N-on-O substitution close to the Al2O3/GaN(0001) heterointerface (Ga-face (0001) GaN/a-Al2O3 interface 1, site 2.7 Å into the Al2O3, bonded to 3 Al) was studied in HISS (remark: one site in one model; the same calculation in HSE06 missed its lab check), where its trap energy ET − EV for the 0/-1 transition, with respect to the GaN valence band equals 1.99 eV.
Within TASK, Ga vacancy near the pseudomorphic Al0.5Ga0.5N/GaN(0001) interface (depth 3.6 Å in GaN, interface 1 = Ga-polar (0001) GaN meeting Al0.5Ga0.5N, 4 N nearest neighbours) (remark: one site in one model; a metastable level in HSE06; a broken-symmetry spin state; the same calculation in HSE06 missed its lab check) is found to have a trap energy ET − EV for the +1/0 transition, with respect to the GaN valence band of 0.06 eV.
Fe on Ga's site with added H near the interface of SiO2 on the polar faces of GaN (3.2 Å deep in GaN, interface 1, Ga-face (0001) GaN/SiO2) was studied in HISS (remark: one site in one model; its depth differs with its charge; not checked against measurements), where its trap energy ET − EV for the +1/0 transition, with respect to the GaN valence band equals 1.22 eV and its trap energy ET − EV for the 0/-1 transition, with respect to the GaN valence band equals 3.82 eV.
Within HSE06, a Ga DB backed by three N atoms near the GaN(1-100)/Si3N4 interface (0.6 Å from interface 1 on the GaN side) (remark: one site in one model; one charge is only metastable; this method failed its lab check on Si and SiC) is found to have a trap energy ET − EV for the 0/-1 transition, with respect to the GaN valence band of 3.59 eV.
Within TASK, an Al vacancy near the interface of pseudomorphic Al0.25Ga0.75N on GaN(0001) (in Al0.25Ga0.75N, 4.2 Å from interface 1 (GaN (0001), Ga face, against Al0.25Ga0.75N), 4 N first neighbours) (remark: one site in one model; a metastable level in HSE06; a broken-symmetry spin state; the same calculation in HSE06 missed its lab check) is found to have a trap energy ET − EV for the +1/0 transition, with respect to the GaN valence band of 0.08 eV.
Within HISS, interstitial O in the near-interface region of the Al2SiO5/GaN(0001) system (0.0 Å into the amorphous Al2SiO5 from interface 2, the N face, (000-1), of GaN against Al2SiO5, bonded to 1 Al + 3 Ga at charge +2, bonded to 1 Ga + 2 Si at charge -2) (remark: one site in one model; a metastable level in HSE06; includes a wider rearrangement of the stack; the defect moves or rebonds away from this site; its depth differs with its charge; the same calculation in HSE06 missed its lab check) is found to have a trap energy ET − EV for the +2/+1 transition, with respect to the GaN valence band of 2.95 eV.
interstitial O near the interface of HfO2 on GaN(0001) (1.0 Å into the amorphous HfO2 from interface 1, the Ga face, (0001), of GaN against HfO2, bonded to 2 Ga + 1 N at charge +2, bonded to 1 Ga + 2 Hf at charge -2) was studied in TASK (remark: one site in one model; a metastable level in HSE06; its depth differs with its charge; the same calculation in HSE06 missed its lab check), where its trap energy ET − EV for the +2/+1 transition, with respect to the GaN valence band equals 0.30 eV.